Simulation summary

hexagonal Laves phase PrOs2 was studied in r2SCAN, where its σ_abs/V for a small spherical nanoparticle in water at λ = 400–700 nm equals 11 μm²/μm³ and its σ_abs/V for a small spherical nanoparticle in water at λ = 700–1350 nm equals 3.3 μm²/μm³.

orthorhombic Mo1 Ni1 Ti3 (Cmcm) was studied in r2SCAN, where its σ_abs/V for a small spherical nanoparticle in water at λ = 400–700 nm equals 10 μm²/μm³ and its σ_abs/V for a small spherical nanoparticle in water at λ = 700–1350 nm equals 3.3 μm²/μm³.

tetragonal Cu3 Zr2 (P4/nmm) was studied in r2SCAN, where its σ_abs/V for a small spherical nanoparticle in water at λ = 400–700 nm equals 14 μm²/μm³ and its σ_abs/V for a small spherical nanoparticle in water at λ = 700–1350 nm equals 4.5 μm²/μm³.

Within r2SCAN, La2Zn4Ga3Al (P-4m2) is found to have a σ_abs/V for a small spherical nanoparticle in water at λ = 400–700 nm of 12 μm²/μm³ and a σ_abs/V for a small spherical nanoparticle in water at λ = 700–1350 nm of 5.3 μm²/μm³.

tetragonal Hf5 Ru1 Zn4 (P4/mmm) was studied in r2SCAN, where its σ_abs/V for a small spherical nanoparticle in water at λ = 400–700 nm equals 13 μm²/μm³ and its σ_abs/V for a small spherical nanoparticle in water at λ = 700–1350 nm equals 3.6 μm²/μm³.

orthorhombic Au4 Pd3 Y1 (Immm) was studied in r2SCAN, where its σ_abs/V for a small spherical nanoparticle in water at λ = 400–700 nm equals 16 μm²/μm³ and its σ_abs/V for a small spherical nanoparticle in water at λ = 700–1350 nm equals 6.6 μm²/μm³.

Within r²SCAN+rVV10, orthorhombic Au1 Sc1 Sn1 Te3 (Cmcm) is found to have a σ_abs/V for a small spherical nanoparticle in water at λ = 400–700 nm of 9.7 μm²/μm³ and a σ_abs/V for a small spherical nanoparticle in water at λ = 700–1350 nm of 1.7 μm²/μm³.

La3Ir2Ga3 (C2/m) was studied in r2SCAN, where its σ_abs/V for a small spherical nanoparticle in water at λ = 400–700 nm equals 17 μm²/μm³ and its σ_abs/V for a small spherical nanoparticle in water at λ = 700–1350 nm equals 5.4 μm²/μm³.

tetragonal Ca1 In5 Zn1 (P4/mmm) was studied in r2SCAN, where its σ_abs/V for a small spherical nanoparticle in water at λ = 400–700 nm equals 12 μm²/μm³ and its σ_abs/V for a small spherical nanoparticle in water at λ = 700–1350 nm equals 2.3 μm²/μm³.

Within r2SCAN, rhombohedral Ni1 Rh3 Y2 (R-3m) is found to have a σ_abs/V for a small spherical nanoparticle in water at λ = 400–700 nm of 14 μm²/μm³ and a σ_abs/V for a small spherical nanoparticle in water at λ = 700–1350 nm of 3.7 μm²/μm³.

Within r²SCAN+rVV10, trigonal Ca9 N2 Sb3 (P-3m1) is found to have a σ_abs/V for a small spherical nanoparticle in water at λ = 400–700 nm of 7.6 μm²/μm³ and a σ_abs/V for a small spherical nanoparticle in water at λ = 700–1350 nm of 6.3 μm²/μm³.

Within r2SCAN, monoclinic Zn2 Zr3 (C2/m) is found to have a σ_abs/V for a small spherical nanoparticle in water at λ = 400–700 nm of 13 μm²/μm³ and a σ_abs/V for a small spherical nanoparticle in water at λ = 700–1350 nm of 4.7 μm²/μm³.